r²SCAN-D4//ωB97X-D3(BJ) run on gas-phase DEA reaction MoCl2(CO)3 + e⁻ → MoCl(CO)3 + Cl⁻ (remark: not checked against measurements; a ground state's spin is unsure) finished: thermochemical threshold at 0 K = -0.46 eV
r²SCAN-D4//ωB97X-D3(BJ) run on gas-phase DEA reaction LaF2 + e⁻ → LaF + F⁻ (remark: not checked against measurements) finished: thermochemical threshold at 0 K = 3.33 eV
r²SCAN-D4//ωB97X-D3(BJ) run on the gas-phase dissociative electron attachment e⁻ + PhCOOH → C7H5O2⁻ (SMILES [O]C(=O)c1ccccc1) + H, parent molecule: benzoic acid (remark: not checked against measurements) finished: thermochemical threshold at 0 K = 1.05 eV
B2GP-PLYP-D3(BJ)//ωB97X-D3(BJ) run on dissociative electron attachment to gas-phase BF2(NH2) forming NH2⁻ and BF2 (remark: not checked against measurements) finished: thermochemical threshold at 0 K = 5.12 eV
ωB97M-V//ωB97X-D3(BJ) run on gas-phase reaction e + MoBr2 → MoBr + Br⁺ + 2e (remark: not checked against measurements) finished: thermochemical threshold at 0 K = 14.93 eV
r²SCAN-D4//ωB97X-D3(BJ) run on fragmentation of a free W(OH) molecule into W⁺ + OH⁻ by inelastic electron scattering (remark: not checked against measurements; a ground state's spin is unsure) finished: thermochemical threshold at 0 K = 10.33 eV
ωB97M-V//ωB97X-D3(BJ) run on gas-phase dissociative electron attachment e⁻ + Fe(C2Me2)(CO)3 → Fe(CO)3⁻ + MeC≡CMe, C2Me2: 2-butyne (remark: not checked against measurements; the double hybrid and the other functionals disagree; a ground state's spin is unsure) finished: thermochemical threshold at 0 K = 0.28 eV
r²SCAN-D4//ωB97X-D3(BJ) run on gas-phase dissociative electron attachment e⁻ + Bi(vinyl)3 → Bi(vinyl)2⁻ + C2H3 (remark: not checked against measurements) finished: thermochemical threshold at 0 K = 0.88 eV
r²SCAN-D4//ωB97X-D3(BJ) run on gas-phase dissociative ionization e⁻ + Ru(C4H6)(CO) → Ru(CO) + 1,3-C4H6⁺ + 2 e⁻, ligand: butadiene (remark: not checked against measurements) finished: thermochemical threshold at 0 K = 11.30 eV
PBE0-D3(BJ)//ωB97X-D3(BJ) run on gas-phase dissociative ionization e⁻ + SnMe(NMe2)3 → SnMe(NMe2)2 + NMe2⁺ + 2 e⁻ (remark: not checked against measurements; a ground state's spin is unsure; the ion is taken intact, though it has a lower isomer) finished: thermochemical threshold at 0 K = 11.03 eV
B2GP-PLYP-D3(BJ)//ωB97X-D3(BJ) run on gas-phase DI channel e⁻ + MoO2(NH2)2 → 2e⁻ + MoO(NH2)2⁺ + O (remark: not checked against measurements) finished: thermochemical threshold at 0 K = 13.84 eV
ωB97M-V//ωB97X-D3(BJ) run on the gas-phase dissociative electron attachment e⁻ + nBu → 1-C4H8 + H⁻, parent molecule: butyl radical (remark: not checked against measurements) finished: thermochemical threshold at 0 K = 0.63 eV
B2GP-PLYP-D3(BJ)//ωB97X-D3(BJ) run on gas-phase ion-pair formation e⁻ + Sn(tBu)(NMe2)2 → Sn(tBu)(NMe2)⁺ + NMe2⁻ + e⁻ (remark: not checked against measurements) finished: thermochemical threshold at 0 K = 7.63 eV
B2GP-PLYP-D3(BJ)//ωB97X-D3(BJ) run on reaction SnH(NH2)2(g) + e⁻ → Sn(NH2)2⁻(g) + H(g) (remark: not checked against measurements) finished: thermochemical threshold at 0 K = 0.87 eV
ωB97M-V//ωB97X-D3(BJ) run on gas-phase dissociative electron attachment e⁻ + SiEtF → SiF⁻ + C2H5 (remark: not checked against measurements) finished: thermochemical threshold at 0 K = 2.34 eV
r²SCAN-D4//ωB97X-D3(BJ) run on gas-phase DEA reaction e⁻ + MoBr → Mo⁻ + Br (remark: not checked against measurements; includes a large, rough spin-orbit shift) finished: thermochemical threshold at 0 K = 2.89 eV